- LiZnSO4F (space group C2/c): PBEsol+D3 (remark: doubtful: it relaxed to a cell whose proportions differ from the given one's by over 8%) conduction-band effective mass 0.52 m_e
- InAl4P3As2 (space group R3m): r2SCAN+D3(BJ) conduction-band effective mass 0.34 m_e
- ZnCN2 (space group R-3m): PBEsol+D3(BJ) conduction-band effective mass 0.70 m_e
- LaZnAsO (space group R-3m): r2SCAN conduction-band effective mass 0.22 m_e
- BiScO2S (space group P4mm): PBEsol conduction-band effective mass 0.31 m_e
- Cd2HgZn3Se6 (space group P3m1): HSE06 conduction-band effective mass 0.10 m_e
- LaZrSbO6 (space group P312): PBEsol conduction-band effective mass 0.57 m_e
- SnZrCl6 (space group R-3): HSEsol conduction-band effective mass 0.62 m_e